Calculated properties

Task: estimate the DFT-LDA result for defect-pyrochlore SrZrO3 (stress-free) (remark: not checked against measurements; the defect-pyrochlore cell's phonons weren't tested).
Answer: energy relative to the perovskite phase 1489.3 meV per formula unit

Q: What does HSE06 hybrid DFT give for a fluorine interstitial defect next to a gallium monovacancy in α-gallium(III) nitride (energetically preferred configuration in each charge state) (remark: not checked against measurements)?
A: The lowest principal value of the elastic dipole (positive if it expands the crystal) (charge -1, Fermi level at the valence band top) is 6.5 eV, the middle principal value of the elastic dipole (positive if it expands the crystal) (charge -1, Fermi level at the valence band top) is 9.3 eV and the highest principal value of the elastic dipole (positive if it expands the crystal) (charge -1, Fermi level at the valence band top) is 12.8 eV.